First-principles data

AgCa2LiCl6 [No. 146] (biaxially strained by +1% in the (0001) plane) was studied in r²SCAN, where its electron effective mass m* equals 0.52 mₑ.